Calculated properties

cubic intermetallic FeCo3 [No. 221] / r²SCAN / shear elastic modulus: 68 GPa / elastic modulus (E): 182 GPa
Ba3As2O6 [P-1] / r²SCAN / shear elastic modulus: 23 GPa / elastic modulus (E): 60 GPa
orthorhombic LiSi3P3 [No. 55] / r²SCAN / shear elastic modulus: 24 GPa / elastic modulus (E): 61 GPa
monoclinic Na3YCl6 [P21/c] / r²SCAN / shear elastic modulus: 11 GPa / elastic modulus (E): 28 GPa
rhombohedral LuBi(BO3)2 [No. 148] / r²SCAN / shear elastic modulus: 58 GPa / elastic modulus (E): 153 GPa
tetragonal intermetallic Mg4PdPt [No. 97] / r²SCAN / shear elastic modulus: 35 GPa / elastic modulus (E): 90 GPa
wurtzite BP [No. 186] / r²SCAN+rVV10 / shear elastic modulus: 175 GPa / elastic modulus (E): 391 GPa; vs experiment: BP (F-43m): shear modulus 136 GPa, Young's modulus 324 GPa
tetragonal Rb3Ca2Cl7 (rubidium calcium chloride) [No. 139] / r²SCAN / shear elastic modulus: 11 GPa / elastic modulus (E): 29 GPa
monoclinic TlMnF4 (thallium manganese fluoride) [No. 15] / r²SCAN+U / shear elastic modulus: 16 GPa / elastic modulus (E): 42 GPa
rhombohedral Li8PtO6 (lithium platinum oxide) [No. 148] / r²SCAN / shear elastic modulus: 68 GPa / elastic modulus (E): 168 GPa
orthorhombic CsLi2Sb (cesium lithium antimonide) [No. 59] / r²SCAN+rVV10 / shear elastic modulus: 11 GPa / elastic modulus (E): 27 GPa
rhombohedral intermetallic MnNi4Ga3 [No. 166] / r²SCAN / shear elastic modulus: 53 GPa / elastic modulus (E): 144 GPa
rhombohedral LiYS2 (lithium yttrium sulfide) [No. 166] / r²SCAN+rVV10 / shear elastic modulus: 33 GPa / elastic modulus (E): 83 GPa
Sb6O13 [Cm] / r²SCAN+rVV10 / shear elastic modulus: 72 GPa / elastic modulus (E): 177 GPa
tetragonal NaI3O8 [No. 81] / r²SCAN / shear elastic modulus: 12 GPa / elastic modulus (E): 29 GPa
rhombohedral intermetallic MnGa [No. 166] / r²SCAN / shear elastic modulus: 55 GPa / elastic modulus (E): 135 GPa